First-principles data

HfZn2/diamond (111) stack by r2SCAN meta-GGA -> γ_int 2.32 J/m2